DFT-r2SCAN gives CsErZnTe3 (space group Cmcm) (remark: 4f moments left out) a total magnetic moment per atom of 0.00 μ_B/atom. DFT-r2SCAN gives D023 Ag<sub>3</sub>Mg (space group I4/mmm, no. 139) a total magnetic moment per atom of 0.00 μ_B/atom. r²SCAN+rVV10 gives MnTe (space group P63/mmc) a total magnetic moment per atom of 0.00 μ_B/atom. r²SCAN+D4 predicts that VNICl<sub>3</sub> (space group P-1, no. 2) has a total magnetic moment per atom of 0.00 μ_B/atom. DFT-r2SCAN gives IrAs (space group Pnma, no. 62) a total magnetic moment per atom of 0.00 μ_B/atom. r²SCAN+rVV10 gives Sr<sub>3</sub>AsN (space group Cmcm, no. 63) a total magnetic moment per atom of 0.00 μ_B/atom. r²SCAN+D4 gives BiPSe<sub>2</sub>S<sub>2</sub> (space group P-1, no. 2) a total magnetic moment per atom of 0.00 μ_B/atom. DFT-r2SCAN gives ilmenite KSbO<sub>3</sub> a total magnetic moment per atom of 0.00 μ_B/atom. r²SCAN+rVV10 predicts that CuYTe<sub>2</sub> (space group P6<sub>3</sub>mc, no. 186) has a total magnetic moment per atom of 0.00 μ_B/atom. DFT-r2SCAN gives Pt<sub>2</sub>SrSb<sub>2</sub> (space group P4/nmm, no. 129) a total magnetic moment per atom of 0.00 μ_B/atom. DFT-r2SCAN gives CrBe4C3 (space group R-3m) a total magnetic moment per atom of 0.00 μ_B/atom. DFT-HSE06 predicts that Li<sub>2</sub>GePo<sub>3</sub> (space group Cmc2<sub>1</sub>, no. 36) has a total magnetic moment per atom of 0.00 μ_B/atom.